{"compound": "SiH₂Cl + F channel of gas-phase SiH₂FCl dissociation", "method": "ωB97M-V//ωB97X-D3(BJ)", "remark": "not checked against measurements", "BDE(0 K) [eV]": 6.61}